rock-salt SrO; PBE; elastic shear modulus: 55.3 GPa; elastic modulus: 136 GPa; vs expt.: shear modulus = 58.1 GPa (298 K), Young's modulus = 143 GPa (cubic, polycrystal, 293 K)
intermetallic SrGd2Mg2 (I4/mmm); PBE; elastic shear modulus: 18 GPa; elastic modulus: 45 GPa
thallium gold bromide (TlAuBr3) (C2/m); r²SCAN+rVV10; elastic shear modulus: 7 GPa; elastic modulus: 18 GPa
intermetallic Rb2NaGaBi2 (Ibam); r²SCAN+rVV10; elastic shear modulus: 10 GPa; elastic modulus: 25 GPa
TiMoS2 (P-3m1); PBE; elastic shear modulus: 106 GPa; elastic modulus: 263 GPa
K2PaF7 (C2/c); r²SCAN+rVV10; elastic shear modulus: 16 GPa; elastic modulus: 44 GPa
Re3Ti3Si2B (P-62m), non-spin-polarized; r²SCAN; elastic shear modulus: 142 GPa; elastic modulus: 356 GPa
Ni2ScSbO6 (R3); r²SCAN; elastic shear modulus: 90 GPa; elastic modulus: 234 GPa
GdAlC (Cmcm); r²SCAN; elastic shear modulus: 64 GPa; elastic modulus: 159 GPa
CsSbTe2 (R-3m); r²SCAN+rVV10; elastic shear modulus: 16.7 GPa; elastic modulus: 42 GPa
Nb2Cs2O3N2 (C2/m); r²SCAN; elastic shear modulus: 28 GPa; elastic modulus: 73 GPa
holmium niobium ruthenium germanide (HoNbRu4Ge2) (I4_1/amd); PBE; elastic shear modulus: 83 GPa; elastic modulus: 218 GPa
BiMg2O6P (Cmcm); r²SCAN+rVV10; elastic shear modulus: 50 GPa; elastic modulus: 128 GPa
chromium niobium nitride (CrNbN2) (P-6m2), non-spin-polarized; PBE; elastic shear modulus: 180 GPa; elastic modulus: 453 GPa
W4Si8N16Se3 (Pc); r²SCAN+rVV10; elastic shear modulus: 45 GPa; elastic modulus: 112 GPa
MnO2H (Pnma); r²SCAN; elastic shear modulus: 57 GPa; elastic modulus: 143 GPa
ThLa2I2Br5 (I4/mmm); r²SCAN+U; elastic shear modulus: 18.7 GPa; elastic modulus: 48.8 GPa
Ag2HfCl6 (P-31c); r²SCAN+rVV10; elastic shear modulus: 9 GPa; elastic modulus: 26 GPa
V3PN (Cmcm); PBE; elastic shear modulus: 104 GPa; elastic modulus: 270 GPa
strontium thorium fluoride (Sr2ThF8) (I4/mmm), non-spin-polarized; r²SCAN+rVV10; elastic shear modulus: 23 GPa; elastic modulus: 59 GPa
CdS2O7 (P-1); r²SCAN; elastic shear modulus: 12.9 GPa; elastic modulus: 32 GPa
Hf3GeB4 (P-6m2); PBE; elastic shear modulus: 151 GPa; elastic modulus: 359 GPa
Be2Ta2B2H (P-6m2); r²SCAN; elastic shear modulus: 207 GPa; elastic modulus: 485 GPa
praseodymium chromium boride (PrCr2B6) (Immm); PBE; elastic shear modulus: 180 GPa; elastic modulus: 429 GPa
IrTl2S2Cl (P2_1/m); r²SCAN; elastic shear modulus: 10 GPa; elastic modulus: 27 GPa
intermetallic ZrAuAl (P-6m2); r²SCAN; elastic shear modulus: 75.2 GPa; elastic modulus: 190 GPa
yttrium cobalt boride (YCo4B4) (P4_2/nmc); r²SCAN; elastic shear modulus: 113 GPa; elastic modulus: 293 GPa
cesium arsenide (CsAs) (P2_1/c); r²SCAN+rVV10; elastic shear modulus: 5 GPa; elastic modulus: 13 GPa
MgTeO3 (R-3); r²SCAN+rVV10; elastic shear modulus: 29 GPa; elastic modulus: 69 GPa
intermetallic ScHfIr8 (Amm2); r²SCAN; elastic shear modulus: 168 GPa; elastic modulus: 425 GPa
nickel aluminum chromium oxide (NiAl2CrO6) (P1); r²SCAN+U; elastic shear modulus: 125.9 GPa; elastic modulus: 319 GPa
PbFCl-type CaBrF (P4/nmm); r²SCAN+rVV10; elastic shear modulus: 23 GPa; elastic modulus: 55 GPa